Calculated properties

According to MACE-MPA-0 (machine-learned potential), CoCsCuS2 (I-4m2) (ε_[001] = +1.5%, uniaxial) has an elastic strain energy of 0.667 meV/atom and an axial stress under uniaxial loading (tensile positive) of 0.659 GPa. At the SCAN level, Mo4TaZr (Cmmm) (remark: doubtful: it includes the strain energy of another functional's geometry) shows a formation enthalpy of -0.10 eV atom⁻¹. At the MS1 level, SnC2N2Se2 (P-1) (at 1 GPa) (remark: doubtful) shows a hole eff. mass (directional harmonic avg.) of 0.570 mₑ. At the PBEsol level, γ-FeSi2 (+1.5% (111) biaxial strain) shows a calculated bandgap energy of 0.00 eV. Experiment gives unstrained FeSi2 (β, Cmce) a band gap of 0.86 eV (quasidirect). According to vdW-DF2, Br2GeI2Rb2 (I4/mmm) has a calculated bandgap energy of 1.43 eV. According to PBEsol, Mg2N4PTi (Fmm2) has a formation enthalpy of -0.99 eV atom⁻¹. At the vdW-DF-cx level, Cd3Pb2Se5 (Imm2) (remark: doubtful: it relaxed to a cell whose proportions differ from the given one's by over 8%) shows an effective mass of electrons of 0.58 mₑ. According to PBEsol+D3(BJ), C4H10N12O8 (C2/c) (pressurized to 3 GPa) has a calculated bandgap energy of 2.94 eV.